Calculated properties

Task: estimate the harmonic transition-state theory on r2SCAN+rVV10//rev-vdW-DF2 result for the I-transfer step from adsorbed SiH2I to the Mo(321) surface, SiH2I* → SiH2* + I* (remark: the same calculation in rev-vdW-DF2 missed its lab check on barriers; the saddle is mainly another motion than the bond's breaking).
Answer: log10 of the forward rate constant in s⁻¹ (200 °C) 10.7, log10 of the forward rate constant in s⁻¹ (300 °C) 11.0, log10 of the forward rate constant in s⁻¹ (400 °C) 11.2 and log10 of the backward rate constant in s⁻¹ (300 °C, per site at unit coverages) -9.0

Q: What does harmonic transition-state theory on r2SCAN+rVV10//rev-vdW-DF2 give for the surface reaction CH2C(C)C(CH2)CH2(ads) + O(ads) → CH2C(C)C(CH)CH2(ads) + OH(ads) on Ru(10-15) (remark: the same calculation in rev-vdW-DF2 missed its lab check on barriers)?
A: The log10 of the forward rate constant in s⁻¹ (200 °C, per site at unit coverages) is -4.5, the log10 of the forward rate constant in s⁻¹ (300 °C, per site at unit coverages) is -1.5, the log10 of the forward rate constant in s⁻¹ (400 °C, per site at unit coverages) is 0.7 and the log10 of the backward rate constant in s⁻¹ (300 °C, per site at unit coverages) is -0.6.